Calculated properties

Cu2HfGa [Fm-3m, #225]
functional: DFT-r2SCAN
mean Bader charge on copper atoms: -0.67 e
mean Bader charge on hafnium atoms: 1.51 e
mean Bader charge on gallium atoms: -0.17 e

Y3PtAu2 [P4/mmm, #123]
functional: DFT-r2SCAN
mean Bader charge on yttrium atoms: 1.74 e
mean Bader charge on platinum atoms: -1.90 e
mean Bader charge on gold atoms: -1.66 e

Bi2FeGaO6 [Cm, #8]
functional: r2SCAN+U
mean Bader charge on bismuth atoms: 1.94 e
mean Bader charge on iron atoms: 1.86 e
mean Bader charge on gallium atoms: 1.96 e
mean Bader charge on oxygen atoms: -1.28 e

MnCo3Ga2 [P-3m1]
functional: DFT-r2SCAN
mean Bader charge on manganese atoms: 0.56 e
mean Bader charge on cobalt atoms: -0.35 e
mean Bader charge on gallium atoms: 0.25 e

CrFe2Rh5 [Pbam, #55]
functional: DFT-r2SCAN
mean Bader charge on chromium atoms: 0.90 e
mean Bader charge on iron atoms: 0.66 e
mean Bader charge on rhodium atoms: -0.44 e

EuYGe2O7 [C2, #5]
functional: DFT-r2SCAN
mean Bader charge on europium atoms: 2.17 e
mean Bader charge on yttrium atoms: 2.30 e
mean Bader charge on germanium atoms: 2.50 e
mean Bader charge on oxygen atoms: -1.35 e

Ca7Cd3N2 [Cmmm]
functional: DFT-r2SCAN
mean Bader charge on calcium atoms: 1.33 e
mean Bader charge on cadmium atoms: -1.70 e
mean Bader charge on nitrogen atoms: -2.09 e

CsAgMn2I8 [R-3, #148]
functional: r2SCAN+U+rVV10
mean Bader charge on cesium atoms: 0.84 e
mean Bader charge on silver atoms: 0.46 e
mean Bader charge on manganese atoms: 1.14 e
mean Bader charge on iodine atoms: -0.45 e

VFeGe [C2/m]
functional: DFT-r2SCAN
mean Bader charge on vanadium atoms: 0.86 e
mean Bader charge on iron atoms: -0.11 e
mean Bader charge on germanium atoms: -0.76 e

ScCu3Zn2 [P63/mmc]
functional: DFT-r2SCAN
mean Bader charge on scandium atoms: 1.61 e
mean Bader charge on copper atoms: -0.51 e
mean Bader charge on zinc atoms: -0.04 e

ScWB4 [P6/mmm, #191]
functional: DFT-r2SCAN
mean Bader charge on scandium atoms: 1.51 e
mean Bader charge on tungsten atoms: 1.19 e
mean Bader charge on boron atoms: -0.68 e

ScZrB24 [R-3m]
functional: DFT-r2SCAN
mean Bader charge on scandium atoms: 1.78 e
mean Bader charge on zirconium atoms: 1.99 e
mean Bader charge on boron atoms: -0.16 e